DFT results

hexagonal RhAu in #187 by r2SCAN meta-GGA => density of states within about 0.2 eV of the Fermi energy 1.154 states/eV per atom, Fermi-surface average of v$_F$ 3.535 10⁵ m/s, degree of spin polarisation around E$_F$ -56.27 %, largest single-site spin moment (m$_{max}$) 0.982 Bohr magnetons, direction-averaged Drude plasma frequency 6.273 eV, basal-plane Drude plasma energy ħω_p 6.420 eV
cubic PtTi$_3$N in #221 by r2SCAN meta-GGA => density of states within about 0.2 eV of the Fermi energy 0.584 states/eV per atom
BaLa3Zn2 in P4mm by DFT (PBEsol) => G$_{VRH}$ 18.92 GPa, Young's modulus (Voigt–Reuss–Hill average) 46.27 GPa, stiffness matrix element C11 53.39 GPa, stiffness matrix element C12 20.59 GPa, stiffness matrix element C13 15.67 GPa, stiffness matrix element C33 42.20 GPa
trigonal Cd$_4$Mg$_2$S$_3$Se$_3$ in #156, at 3 GPa by SevenNet-0 (machine-learned potential) => volume per atom 25.6 A^3/atom